Simulation summary

formula & system & theory & remark & quadrupole coupling constant C_Q of ¹¹⁵In [MHz] & η (EFG) \\
\hline
InGaZnO$_{4}$ in a low-density amorphous state at 5.53 g/cm³ & In atom (with a share of the trapped electrons; neighbours O at 2.11, 2.17, 2.21 and 2.54 Å; nearest metal Zn at 2.73 Å; 1.75 Å from the defect) at an O vacancy holding one H (charge -1; as H on metal; the missing O was bonded to 3 In and 1 Ga; nearest metals Zn at 1.4 Å, In at 1.8 Å, In at 2.3 Å, Ga at 3.0 Å and Ga at 3.5 Å) & LAK on r2SCAN geometries & such values missed their lab check, which had only other elements; a learned potential made the glass; metals trap two of the electrons, and in HSE06 such forms are almost never as stable as charge +1; includes a lasting rearrangement of the glass & -292 & 0.32 \\